{"formula": "ZnNi2O5", "sg": "C2/m", "xc": "r²SCAN+U", "mean Bader atomic volume of zinc [Å3]": 10.8, "mean Bader atomic volume of nickel [Å3]": 9.9, "mean Bader atomic volume of oxygen [Å3]": 14.1}